{"formula": "low-density non-crystalline InGaZnO4 (mass density 5.53 g/cm³)", "case": "O atom (bonded to 2 In and 1 Zn; 3.20 Å from the defect) at an O vacancy (charge 0; the missing O was bonded to 4 In; nearest metals In at 2.0 Å, In at 2.1 Å, In at 2.5 Å, In at 2.5 Å and Ga at 3.5 Å)", "xc": "r²SCAN", "remark": "not checked against measurements; a learned potential made the glass; with the core hole its sign may differ", "initial-state O 1s core-level shift (CLS) from the mean O binding energy in the defect-free film [eV]": -0.38, "O 1s binding energy shift without final-state effects, relative to the same atom in the absence of the defect [eV]": 0.03}
{"formula": "amorphous In-Ga oxide (In:Ga = 3:1)", "case": "O atom (bonded to 4 In; 3.55 Å from the defect) at an O vacancy (charge +2; the missing O was bonded to 3 In; nearest metals In at 2.3 Å, In at 2.5 Å, In at 2.6 Å, In at 2.6 Å and Ga at 3.5 Å)", "xc": "r²SCAN", "remark": "not checked against measurements; a learned potential made the glass; without the cell's charged background, about 0.2 eV higher per unit of positive charge; with the core hole its sign may differ", "initial-state O 1s core-level shift (CLS) from the mean O binding energy in the defect-free film [eV]": 0.17, "O 1s binding energy shift without final-state effects, relative to the same atom in the absence of the defect [eV]": -0.24}